Simulation summary

amorphous Zr16.2Si8.8Hf5.8La3O66.2 by r²SCAN+rVV10 (remark: a learned potential made the glass) -> cv (harmonic, 500 K) 0.511 kJ/(kg K), cv (harmonic, 600 K) 0.531 kJ/(kg K)
amorphous CuNb (atomic ratio Cu:Nb = 72:28) by r²SCAN (remark: a learned potential made the glass; the alloy has partly unmixed) -> cv (harmonic, 500 K) 0.340 kJ/(kg K), cv (harmonic, 600 K) 0.343 kJ/(kg K)
amorphous Si–Mg–O–N (34.5 at.% Si, 8.1 at.% Mg, 17.8 at.% O and 39.6 at.% N) by r²SCAN+rVV10 (remark: a learned potential made the glass) -> cv (harmonic, 500 K) 0.979 kJ/(kg K), cv (harmonic, 600 K) 1.05 kJ/(kg K)
amorphous Al–Hf–Si–O–N (25.1 at.% Al, 11.7 at.% Hf, 5 at.% Si, 32.6 at.% O and 25.6 at.% N) by r²SCAN+rVV10 (remark: a learned potential made the glass) -> cv (harmonic, 100 K) 0.144 kJ/(kg K), cv (harmonic, 150 K) 0.237 kJ/(kg K), cv (harmonic, 200 K) 0.318 kJ/(kg K), cv (harmonic, 250 K) 0.385 kJ/(kg K), cv (harmonic, 300 K) 0.438 kJ/(kg K), cv (harmonic, 400 K) 0.511 kJ/(kg K)
amorphous Si18.4Al6.4B6.4Ca6.4O62.4 by r²SCAN+rVV10 (remark: a learned potential made the glass) -> cv (harmonic, 100 K) 0.285 kJ/(kg K), cv (harmonic, 150 K) 0.439 kJ/(kg K), cv (harmonic, 200 K) 0.567 kJ/(kg K), cv (harmonic, 250 K) 0.672 kJ/(kg K), cv (harmonic, 300 K) 0.760 kJ/(kg K), cv (harmonic, 400 K) 0.893 kJ/(kg K)
amorphous SiC0.27N0.081 (density 2.515 g/cm³) by r²SCAN+rVV10 (remark: a learned potential made the glass) -> cv (harmonic, 500 K) 0.900 kJ/(kg K), cv (harmonic, 600 K) 0.937 kJ/(kg K)
amorphous Si:H (76 at.% Si and 24 at.% H, density 2.129 g/cm³) by r²SCAN+rVV10 (remark: a learned potential made the glass) -> cv (harmonic, 100 K) 0.313 kJ/(kg K), cv (harmonic, 150 K) 0.489 kJ/(kg K), cv (harmonic, 200 K) 0.629 kJ/(kg K), cv (harmonic, 250 K) 0.733 kJ/(kg K), cv (harmonic, 300 K) 0.808 kJ/(kg K), cv (harmonic, 400 K) 0.903 kJ/(kg K)
amorphous WYAl (atomic ratio W:Y:Al = 68:20:12) by r²SCAN (remark: a learned potential made the glass; the alloy has partly unmixed) -> cv (harmonic, 500 K) 0.168 kJ/(kg K), cv (harmonic, 600 K) 0.169 kJ/(kg K)
amorphous Al80Ge20 oxide by r²SCAN+rVV10 (remark: a learned potential made the glass) -> cv (harmonic, 500 K) 0.879 kJ/(kg K), cv (harmonic, 600 K) 0.925 kJ/(kg K)
amorphous Si25.1Ba12.4O62.5 by r²SCAN+rVV10 (remark: a learned potential made the glass) -> cv (harmonic, 500 K) 0.604 kJ/(kg K), cv (harmonic, 600 K) 0.636 kJ/(kg K)
amorphous FeCoB (atomic ratio Fe:Co:B = 70:18:12) by r²SCAN (remark: a learned potential made the glass) -> cv (harmonic, 500 K) 0.466 kJ/(kg K), cv (harmonic, 600 K) 0.473 kJ/(kg K)
amorphous Zn23.2In9.6Ga7Sn3.9O56.1 by r²SCAN+rVV10 (remark: a learned potential made the glass) -> cv (harmonic, 500 K) 0.505 kJ/(kg K), cv (harmonic, 600 K) 0.520 kJ/(kg K)
amorphous Si–La–Al–O–N (23 at.% Si, 12.8 at.% La, 1.9 at.% Al, 50.4 at.% O and 11.8 at.% N) by r²SCAN+rVV10 (remark: a learned potential made the glass) -> cv (harmonic, 100 K) 0.194 kJ/(kg K), cv (harmonic, 150 K) 0.288 kJ/(kg K), cv (harmonic, 200 K) 0.364 kJ/(kg K), cv (harmonic, 250 K) 0.426 kJ/(kg K), cv (harmonic, 300 K) 0.476 kJ/(kg K), cv (harmonic, 400 K) 0.550 kJ/(kg K)
amorphous Zr18Hf15.3O66.7 by r²SCAN+rVV10 (remark: a learned potential made the glass) -> cv (harmonic, 500 K) 0.410 kJ/(kg K), cv (harmonic, 600 K) 0.423 kJ/(kg K)
amorphous Al21.6Si13.6Ca2.6O62.2 by r²SCAN+rVV10 (remark: a learned potential made the glass) -> cv (harmonic, 500 K) 0.984 kJ/(kg K), cv (harmonic, 600 K) 1.04 kJ/(kg K)
amorphous GeAsTe (atomic ratio Ge:As:Te = 25:24:51) by r²SCAN+rVV10 (remark: a learned potential made the glass) -> cv (harmonic, 100 K) 0.186 kJ/(kg K), cv (harmonic, 150 K) 0.214 kJ/(kg K), cv (harmonic, 200 K) 0.227 kJ/(kg K), cv (harmonic, 250 K) 0.233 kJ/(kg K), cv (harmonic, 300 K) 0.237 kJ/(kg K), cv (harmonic, 400 K) 0.241 kJ/(kg K)
amorphous Zn46Ga23In17W14 oxide by r²SCAN+rVV10 (remark: a learned potential made the glass) -> cv (harmonic, 500 K) 0.482 kJ/(kg K), cv (harmonic, 600 K) 0.497 kJ/(kg K)
amorphous Sn20.1In15.8O64 by r²SCAN+rVV10 (remark: a learned potential made the glass) -> cv (harmonic, 500 K) 0.429 kJ/(kg K), cv (harmonic, 600 K) 0.442 kJ/(kg K)
amorphous GeSbSe (atomic ratio Ge:Sb:Se = 8:40:52) by r²SCAN+rVV10 (remark: a learned potential made the glass) -> cv (harmonic, 500 K) 0.257 kJ/(kg K), cv (harmonic, 600 K) 0.259 kJ/(kg K)
amorphous Al15.1Si11.3Y11.3O62.3 by r²SCAN+rVV10 (remark: a learned potential made the glass) -> cv (harmonic, 100 K) 0.221 kJ/(kg K), cv (harmonic, 150 K) 0.351 kJ/(kg K), cv (harmonic, 200 K) 0.457 kJ/(kg K), cv (harmonic, 250 K) 0.542 kJ/(kg K), cv (harmonic, 300 K) 0.610 kJ/(kg K), cv (harmonic, 400 K) 0.705 kJ/(kg K)
amorphous Si–Al–O–N (33.6 at.% Si, 5.9 at.% Al, 29 at.% O and 31.4 at.% N) by r²SCAN+rVV10 (remark: a learned potential made the glass) -> cv (harmonic, 500 K) 0.969 kJ/(kg K), cv (harmonic, 600 K) 1.04 kJ/(kg K)
amorphous Si73Zr12Ti9B6 oxide by r²SCAN+rVV10 (remark: a learned potential made the glass) -> cv (harmonic, 500 K) 0.869 kJ/(kg K), cv (harmonic, 600 K) 0.923 kJ/(kg K)
amorphous In37.6Sn2O60.4 by r²SCAN+rVV10 (remark: a learned potential made the glass) -> cv (harmonic, 100 K) 0.165 kJ/(kg K), cv (harmonic, 150 K) 0.238 kJ/(kg K), cv (harmonic, 200 K) 0.293 kJ/(kg K), cv (harmonic, 250 K) 0.332 kJ/(kg K), cv (harmonic, 300 K) 0.360 kJ/(kg K), cv (harmonic, 400 K) 0.394 kJ/(kg K)
amorphous Zr19Hf14.3O66.7 by r²SCAN+rVV10 (remark: a learned potential made the glass) -> cv (harmonic, 500 K) 0.416 kJ/(kg K), cv (harmonic, 600 K) 0.430 kJ/(kg K)